DFT results

Crystal & Space group & System & Method & Remark & Result \\
\hline
sapphire (aluminum oxide) & - & Pt diffusing interstitially, path: the lowest for long-range travel, charge +2 & HSE06 & a change of spin could lower the barrier; not checked against measurements & migration barrier 2.75 eV \\
diffusion of the pair of substitutional P and a vacancy on Al sites along the Σ5 (310)[001] symmetric tilt grain boundary in L12 Al3Sc & - & - & GGA-PBEsol & not checked against measurements & migration barrier (along [001]) 1.80 eV; migration barrier (along [1-30]) 1.82 eV; migration barrier in the easiest direction minus the bulk's 0.66 eV; migration barrier in the easiest direction minus the bulk's, plus the segregation energy -1.30 eV \\
rhodium silicide & Pnma, No. 62 & Cu diffusing interstitially, lattice parameters b < a < c & optB86b-vdW on r2SCAN geometries & not checked against measurements & migration barrier (along [010]) 1.01 eV; migration barrier (within the (100) plane) 1.53 eV; migration barrier (in all three dimensions) 1.82 eV; solution energy at the highest saddle (against bulk Cu) 2.91 eV \\
dimolybdenum carbide & Pbcn, No. 60 & vacancy-mediated Zr diffusion, substituting for Mo, with an Mo vacancy partner, cell setting a < c < b & RPBE on r2SCAN geometries & not checked against measurements; activation energies built on it missed their lab check & migration barrier (within the (010) plane) 2.59 eV; upper bound on the migration barrier (in all three dimensions) 2.64 eV; top of the highest hop in which the guest moves (above the lowest guest-vacancy pair) 1.66 eV \\
RuAl & Pm-3m & Cd migration by the vacancy mechanism, on Ru's site, paired with a vacancy of Ru & optB86b-vdW on r2SCAN geometries & not checked against measurements; an upper bound; activation energies built on it missed their lab check & migration barrier (in all three dimensions) 2.33 eV; top of the highest hop in which the guest moves (above the lowest guest-vacancy pair) 1.63 eV \\
zirconium carbide & Fm-3m, No. 225 & vacancy-mediated Co diffusion, replacing carbon, with a carbon-site vacancy as its partner & r²SCAN & not checked against measurements; activation energies built on it missed their lab check & migration barrier (in all three dimensions) 2.34 eV; top of the highest hop in which the guest moves (above the lowest guest-vacancy pair) 0.49 eV \\
Ta4N5 & I4/m & In migration by the interstitial mechanism & RPBE on r2SCAN geometries & not checked against measurements; a lower path may be missing & migration barrier (along [001]) 4.03 eV; upper bound on the migration barrier (in all three dimensions) 4.65 eV; solution energy at the highest saddle (against bulk In) 9.13 eV \\
diffusion of the pair of substitutional Sn and a vacancy on Si sites in bulk C11b WSi2 & - & - & GGA-PBEsol & not checked against measurements & migration barrier 0.94 eV \\
titanium disilicide & Cmcm, No. 63 & vacancy-mediated Sb diffusion, substituting for Si, with an Si vacancy partner, cell setting a < c < b & RPBE on r2SCAN geometries & not checked against measurements; activation energies built on it missed their lab check & migration barrier (within the (010) plane) 1.10 eV; upper bound on the migration barrier (in all three dimensions) 2.45 eV; top of the highest hop in which the guest moves (above the lowest guest-vacancy pair) 0.70 eV \\
tantalum & Im-3m, No. 229 & Fe diffusing interstitially & RPBE on r2SCAN geometries & not checked against measurements; activation energies built on it missed their lab check & migration barrier (in all three dimensions) 0.13 eV \\
W2C & P-31m & Be migration by the interstitial mechanism & PBEsol on r2SCAN geometries & not checked against measurements & migration barrier (within the (001) plane) 2.13 eV; migration barrier (in all three dimensions) 2.72 eV; solution energy at the highest saddle (against bulk Be) 3.79 eV \\
diniobium nitride & P-31m, No. 162 & vacancy-mediated Ti diffusion, replacing niobium, with a niobium-site vacancy as its partner & PBEsol on r2SCAN geometries & not checked against measurements; activation energies built on it missed their lab check & migration barrier (within the (001) plane) 3.17 eV; upper bound on the migration barrier (in all three dimensions) 3.60 eV; top of the highest hop in which the guest moves (above the lowest guest-vacancy pair) 2.78 eV \\
OsAl & Pm-3m, No. 221 & vacancy-mediated Ta diffusion, replacing aluminum, with an aluminum-site vacancy as its partner & RPBE on r2SCAN geometries & not checked against measurements; activation energies built on it missed their lab check & migration barrier (in all three dimensions) 4.68 eV; top of the highest hop in which the guest moves (above the lowest guest-vacancy pair) 4.68 eV \\
aluminum & Fm-3m, No. 225 & vacancy-mediated Ca diffusion, replacing aluminum, with an aluminum-site vacancy as its partner & RPBE on r2SCAN geometries & not checked against measurements & migration barrier (in all three dimensions) 0.57 eV; top of the highest hop in which the guest moves (above the lowest guest-vacancy pair) 0.15 eV; solute-vacancy binding energy (positive if they attract) 0.23 eV \\
diffusion of the pair of substitutional P and a vacancy on Ni sites in bulk NiAl & - & - & GGA-PBEsol & the same calculation in r2SCAN missed its lab check; a path might leave an antisite behind & migration barrier 1.95 eV \\
diffusion of the pair of substitutional B and a vacancy on Si sites along the coincidence interface of tetragonal MoSi2(110) with Ti-terminated TiN(111) & - & 4:9 supercell match, relative rotation 0.1°, with the strain (0.9% and 0.6%) applied to TiN & GGA-PBEsol & the same calculation in r2SCAN missed its lab check; an idealized interface & migration barrier (along [-111]) 2.35 eV; migration barrier (in the plane, perpendicular to [-111]) 2.35 eV; migration barrier in the easiest direction minus the bulk's 1.73 eV; migration barrier in the easiest direction minus the bulk's, plus the segregation energy 0.18 eV \\
diffusion of the interstitial N in bulk C11b MoSi2 & - & - & GGA-PBEsol & not checked against measurements & migration barrier 0.94 eV \\
ruthenium monosilicide & Pm-3m, No. 221 & vacancy-mediated Cr diffusion, replacing silicon, with a silicon-site vacancy as its partner & PBEsol on r2SCAN geometries & not checked against measurements; activation energies built on it missed their lab check & migration barrier (in all three dimensions) 3.92 eV; top of the highest hop in which the guest moves (above the lowest guest-vacancy pair) 3.92 eV \\
Ti2CN & I4_1/amd, No. 141 & Sb diffusing interstitially, alloy with ordered site occupancies & RPBE on r2SCAN geometries & not checked against measurements & migration barrier (within the (001) plane) 3.88 eV; upper bound on the migration barrier (in all three dimensions) 3.88 eV; solution energy at the highest saddle (against bulk Sb) 15.27 eV; energy of the true interstitial above the lowest form, where it takes a host atom's site 2.90 eV; migration barrier as a true interstitial, never resting on a host atom's site 1.01 eV \\
Ni2Al3 & P-3m1 & W migration by the vacancy mechanism, on Ni's site, paired with a vacancy of Ni & optB86b-vdW on r2SCAN geometries & not checked against measurements; an upper bound; activation energies built on it missed their lab check & migration barrier (within the (001) plane) 2.31 eV; upper bound on the migration barrier (in all three dimensions) 2.95 eV; top of the highest hop in which the guest moves (above the lowest guest-vacancy pair) 2.08 eV \\
dinickel silicide & Pnma, No. 62 & vacancy-mediated Pt diffusion, Ni sublattice, paired with V_Ni, lattice parameters b < a < c & optB86b-vdW on r2SCAN geometries & not checked against measurements; activation energies built on it missed their lab check & migration barrier (along [010]) 1.30 eV; upper bound on the migration barrier (within the (100) plane) 1.35 eV; upper bound on the migration barrier (in all three dimensions) 1.62 eV; top of the highest hop in which the guest moves (above the lowest guest-vacancy pair) 1.00 eV \\
purple plague & Fm-3m, No. 225 & vacancy-mediated Mo diffusion, replacing aluminum, with an aluminum-site vacancy as its partner & PBEsol on r2SCAN geometries & not checked against measurements; a moment differs between the k-meshes; activation energies built on it missed their lab check & migration barrier (in all three dimensions) 2.42 eV \\
rhodium aluminide & Pm-3m, No. 221 & vacancy-mediated W diffusion, replacing aluminum, with an aluminum-site vacancy as its partner & r²SCAN & not checked against measurements; activation energies built on it missed their lab check & migration barrier (in all three dimensions) 3.56 eV; top of the highest hop in which the guest moves (above the lowest guest-vacancy pair) 3.56 eV \\
molybdenum monocarbide & P-6m2, No. 187 & vacancy-mediated Zn diffusion, replacing molybdenum, with a molybdenum-site vacancy as its partner & r²SCAN & not checked against measurements; activation energies built on it missed their lab check & migration barrier (within the (001) plane) 2.61 eV; upper bound on the migration barrier (in all three dimensions) 3.53 eV; top of the highest hop in which the guest moves (above the lowest guest-vacancy pair) 1.16 eV \\
hafnium diboride & P6/mmm, No. 191 & vacancy-mediated K diffusion, replacing hafnium, with a hafnium-site vacancy as its partner & r²SCAN & not checked against measurements; activation energies built on it missed their lab check & migration barrier (within the (001) plane) 5.40 eV; upper bound on the migration barrier (in all three dimensions) 8.74 eV; top of the highest hop in which the guest moves (above the lowest guest-vacancy pair) 1.99 eV \\
cubic boron arsenide & F-43m, No. 216 & Pt diffusing interstitially, path: the lowest for long-range travel, charge 0 & r²SCAN & not checked against measurements & migration barrier 1.06 eV; migration volume (positive if pressure raises the barrier) 6.3 Å³; slope of the migration barrier with tensile biaxial strain in the (001) plane (minimum over orientations) -121 meV/%; slope of the migration barrier with tensile biaxial strain in the (001) plane (maximum over orientations) -14 meV/%; slope of the migration barrier with tensile strain under uniaxial stress along [110] (minimum over orientations) -112 meV/%; slope of the migration barrier with tensile strain under uniaxial stress along [110] (maximum over orientations) 99 meV/% \\
diffusion of the pair of substitutional Cu and a vacancy on Ta sites along the (10-12) twin boundary in WC-type TaN & - & - & RPBE & not checked against measurements; the defect probably lies lower away from the boundary & migration barrier (along [1-210]) 3.26 eV; migration barrier (along [10-1-1]) 4.31 eV \\
bixbyite scandia & - & O-vacancy-assisted migration of O-site F, path: the lowest for long-range travel, charge +3 & HSE06 & the pair may not be bound; not checked against measurements & migration barrier 1.11 eV \\
diffusion of the pair of substitutional Sn and a vacancy on Ni sites along the (110) twin boundary in MnP-type NiSi & - & - & GGA-PBEsol & not checked against measurements; the defect's lowest form includes an antisite, and might come apart; a path might leave an antisite behind & migration barrier (along [001]) 2.34 eV; migration barrier (along [1-10]) 2.34 eV; migration barrier in the easiest direction minus the bulk's -0.11 eV; migration barrier in the easiest direction minus the bulk's, plus the segregation energy -1.19 eV \\
niobium diboride & P6/mmm, No. 191 & Fe diffusing interstitially & PBEsol on r2SCAN geometries & not checked against measurements & migration barrier (within the (001) plane) 1.90 eV; migration barrier (in all three dimensions) 2.47 eV; solution energy at the highest saddle (against bulk Fe) 6.86 eV; energy of the true interstitial above the lowest form, where it takes a host atom's site 1.83 eV; migration barrier as a true interstitial, never resting on a host atom's site 0.08 eV \\
zirconium diboride & P6/mmm, No. 191 & Si diffusing interstitially & HSE06 on r2SCAN geometries & not checked against measurements; a lower path may be missing; a hybrid on so coarse a k-mesh is unreliable in a metal & migration barrier (within the (001) plane) 4.41 eV \\
TiTaN2 & I4_1/amd, No. 141 & Cd diffusing interstitially, alloy with ordered site occupancies & PBEsol on r2SCAN geometries & not checked against measurements & migration barrier (along [100]) 1.11 eV; migration barrier (in all three dimensions) 1.40 eV; solution energy at the highest saddle (against bulk Cd) 13.71 eV; energy of the true interstitial above the lowest form, where it takes a host atom's site 0.13 eV; migration barrier as a true interstitial, never resting on a host atom's site 1.27 eV \\